First-principles data

Compound  Case  Method  Remark  Absolute vacuum-level difference between the two surfaces [eV]
a free-standing (011) film of 8 cation layers cut from non-polar orthorhombic (Pbcn) Hf0.5Zr0.5O2  indexed on a 4.9 × 5.7 × 5.2 Å cell, Hf and Zr in alternate planes, with 2 H2O taken up on each face per 38 Å² cell  PBEsol on r2SCAN+rVV10 geometries  not checked against measurements; it may have no barrier to the lower form; sensitive to the arrangement of H; only metastable  0.12